DFT results

At the PBEsol level, phosphorus substituted for aluminum at the coincidence-site-lattice (CSL) interface of Al3Sc(111) and Ti(0001) (one solute atom per 0.87 nm², matched at 1:4 surface cells, rotated by 0°, Ti strained by -1.6% and -1.6%) (remark: the same calculation in r2SCAN missed its lab check; an idealized interface, with no sites tried inside the Ti; a lower structure may exist; a lower, rearranged form isn't counted; the conductor would break within itself first) shows a Rice-Wang change in the work of separation per solute atom (negative if embrittling) (solute on the Ti fracture surface) of -0.22 eV. At the HSE06 on r²SCAN+rVV10 geometries level, La/F co-doped o-Hf0.5Zr0.5O2 (nonpolar Pbcn, La on 6.25% of cation sites, F on 3.12% of anion sites) (stress-free, one quasi-random Hf15Zr15La2O62F2 cell) (remark: not checked against measurements) shows an energy relative to the polar Pca21 phase of 14.9 meV per formula unit. At the transition-state theory on r²SCAN+rVV10 level, 2,2,6,6-tetramethyl-3,5-heptanedione (enol) adsorbed on a-Si3N4 surface bearing 4.3 NH2 groups and 4.3 NH groups per nm² (2.33 nm² cell) (remark: not checked against measurements; one patch of a glass that a learned potential made; the slab has a lower form) shows a Arrhenius activation energy of molecular desorption (250 °C) of 0.73 eV, a log10 of the prefactor of molecular desorption in s⁻¹ (250 °C) of 18.0, a log10 of the rate constant of molecular desorption in s⁻¹ (150 °C) of 9.2, a log10 of the rate constant of molecular desorption in s⁻¹ (250 °C) of 10.9, a log10 of the rate constant of molecular desorption in s⁻¹ (350 °C) of 12.0 and a log10 of the rate constant of molecular desorption in s⁻¹ (450 °C) of 12.8. At the RPBE level, substitutional Au in fcc cobalt (remark: this method missed its lab check) shows an isotropic principal value of the elastic dipole (positive if it expands the crystal) of 9.0 eV. According to r²SCAN-D4//ωB97X-D3(BJ), the gas-phase dissociative electron attachment e⁻ + tBuCOOH → (CH3)3CCO2⁻ + H (parent molecule: pivalic acid) (remark: not checked against measurements) has a thermochemical threshold energy at 0 K of 1.22 eV. According to transition-state theory on r²SCAN+rVV10, one CH4 molecule in SiO2 (amorphous, low density) (at one cell's bottleneck, in a ring of 9 Si and 9 O atoms, centred 2.62 Å from the nearest atom of the undisturbed glass, closest contact H to O 2.24 Å) (remark: not checked against measurements; the glass is a bond-switching model; uncertain by an order of magnitude or more; a real film may be far more permeable) has a log10 of the permeability in mol/(m s Pa) (that cell's, dilute gas, 25 °C) of -16.0, a log10 of the permeability in mol/(m s Pa) (that cell's, dilute gas, 200 °C) of -15.4, a log10 of the permeability in mol/(m s Pa) (that cell's, dilute gas, 400 °C) of -14.9 and a log10 of the permeability in mol/(m s Pa) (that cell's, dilute gas, 900 °C) of -14.4. According to optB88-vdW//rev-vdW-DF2, the reaction CH3CH* → CH2CH* + H* on N/Ti-terminated TiN(100) (remark: not checked against measurements) has a reaction energy (each species adsorbed separately) of 0.34 eV. According to PBE0-D3(BJ)//ωB97X-D3(BJ), the dissociative attachment process e + TaCl5(OH2) → Cl + TaCl4(OH2)⁻ in the gas phase (remark: not checked against measurements) has a thermochemical threshold energy at 0 K of 2.03 eV. According to optB86b-vdW on r²SCAN geometries, Si diffusion by exchange with a vacancy in Nb2N (diniobium nitride) (P-31m, No. 162) (on Nb's site, paired with a vacancy of Nb) (remark: not checked against measurements) has a solute-vacancy binding energy (positive if they attract) of 0.86 eV. At the LAK + Landauer transport level, the hcp Ru (10-13)[1-210] symmetrical tilt grain boundary containing Mo (substituting for Ru, 2.25 solute atoms per nm²) (remark: the same calculation in r2SCAN missed its lab check on pure metals' clean boundaries; may not be converged) shows a specific resistance added to the clean boundary's of 0.052 fΩ m², a specific resistance of 0.370 fΩ m², a mean electron reflection probability of 39.5 % and a Landauer conductance per area of 1.067 ×10¹⁵ S/m². According to r2SCAN, Cu2CaGe2 (I4/mmm, No. 139) (remark: not checked against measurements) has an electron-phonon coupling constant λ of 0.308, a transport electron-phonon coupling constant λ_tr (along a) of 0.316, a transport electron-phonon coupling constant λ_tr (along c) of 0.305 and a logarithmic average phonon energy ω_log of 14.6 meV. At the r2SCAN level, N at a vacancy trap on the Sc sublattice of Al3Sc (scandium trialuminide) (Pm-3m, No. 221) (N next to 4 Al and 1 Sc) shows a Bader charge of N of -2.62 e and a Bader volume of N of 17.4 Å³. At the HSE06 ΔSCF on r²SCAN+rVV10 geometries level, a C atom (in C3H9Si; bonded to 3 H and Si; C-Si 1.86 Å; one of 2 alike) of the adsorbed product of the step SiMe3(NMe2) → SiMe3* + NMe2* on bare (10-10) face of GaN (coverage 1.01 per nm²) (remark: not checked against measurements; the product may have lower forms) shows a core-level C 1s binding-energy shift (relative to C bonded to 3 H and Si in gaseous SiMe3(NMe2)) of -1.12 eV. According to rev-vdW-DF2, the reaction Rh(CH2CHCHCH2)(Cp)* → Rh(Cp)* + CH2CHCHCH2* on Rh(111) (remark: DFT didn't follow the whole path) has a Rh-C distance in the transition state (breaking bond) of 2.12 Å, a magnitude of the transition state's imaginary frequency (rigid slab) of 52 cm-1, a net Bader charge on the adsorbate in the transition state of -0.05 e and a zero-point correction to the forward barrier of -0.03 eV. At the r²SCAN ΔSCF on r²SCAN+rVV10 geometries level, an F atom (bonded to Xe, and to Al of the surface) of intact adsorbed XeF2 on Al2O3 (amorphous, 7.2 surface OH per nm²) (coverage 0.90 per nm²) (remark: its lab check passed, but had no case like this; one small patch, and a learned potential made the glass; the surface is metastable, as it has a lower form; at best metastable, as a reacted form is lower; less sure, as electrons probably drifted into a level that the hole pulls down) shows a core-level F 1s binding energy (from the vacuum level of the adsorbate-free surface, calibrated to one measured line) of 691.05 eV. According to ωB97M-V//ωB97X-D3(BJ), gaseous SiH3SiH2SiH2SiH2 (remark: not checked against measurements) has an adiabatic electron affinity of 2.16 eV.